First-principles data

AlHCp adsorbed on Al/Cu-terminated η2-CuAl(001) (axes b < c < a) by rev-vdW-DF2 → work function change on adsorption (one adsorbate per 1.23 nm²) 0.03 eV, highest harmonic wavenumber of the adsorbate 3132 cm-1
Al(N(CH3)3) adsorbed on Al-terminated NiAl(100) by rev-vdW-DF2 → work function change on adsorption (one adsorbate per 1.0 nm²) -1.57 eV, highest harmonic wavenumber of the adsorbate 3037 cm-1